1. h-BN [P63/mmc], As on N's site, in the growth that favours it most, with chemical potentials relative to the elements of 0 eV for As and -2.56 eV for N: r²SCAN+rVV10 with HSE06 band edges (remark: not converged with the cell's size; not checked against measurements) formation energy with Fermi level at valence band top (charge 0) 4.21 eV, formation energy with Fermi level at valence band top (charge -1) 9.15 eV, formation energy with Fermi level at valence band top (charge -2) 14.69 eV, formation energy with Fermi level in mid gap 4.21 eV
2. IGZO (ZnInGaO₄) [R3m, rhombohedral], Sb at the Zn position, under the most favourable growth conditions for the dopant, Δμ_Sb = 0 eV and Δμ_Zn = -0.92 eV relative to the elemental phases: r²SCAN with HSE06 band edges + a hydrogenic model with r²SCAN's band mass (remark: not checked against measurements) formation energy with Fermi level at valence band top (charge 0) 1.77 eV